First-principles data

DFT-r2SCAN predicts that the Ni interstitial (Ni_{i}) in Cu10BaP4 [C2/m] has a net spin moment change of the simulation cell after inserting one nickel atom of 0.00 Bohr magnetons.